crystal  symmetry  system  method  remark  result
PdCu3 intermetallic  P63/mmc, No. 194  (0001) surface, 8.4 Å thick layer  r2SCAN+D3(BJ)  -  workfunction 4.83 eV
MnBiS2Cl  Pnma, No. 62  -  sX-LDA  not the ground state  calculated largest energy gap near the Fermi level 2.437 eV; calculated HOMO-LUMO energy gap ΔEHL 2.437 eV; largest single-site spin moment (m_max) 4.690 μ_B